With PBEsol on HSE06 geometries, we obtain for the point defect Al_Zr in monoclinic ZrHfO4 (space group Pc, #7) (polar orthorhombic phase, Hf and Zr in alternate (001) planes, charge +1, spin 1, about C1 symmetry, nucleus: O with 1 Al at 1.93 Å, 2 Hf at 2.13 to 2.42 Å and 1 Zr at 2.32 Å, 2.7 Å from the atom with the most spin) (remark: a lower, rearranged state exists) an isotropic ¹⁷O hyperfine coupling a of -1.04 MHz, an axial ¹⁷O hyperfine coupling b (A∥ = a + 2b) of -4.45 MHz and a net spin on the atom (in its Voronoi cell) of 0.057 electrons. With ωB97M-V//ωB97X-D3(BJ), we obtain for the gas-phase dissociation Co(CO)2(NO)(N2)⁻ (in loosely held pieces) → Co(CO)2(N2)⁻ + NO (remark: not checked against measurements; the double hybrid and the other functionals disagree; spin-contaminated) a dissociation energy at 0 K of 1.79 eV.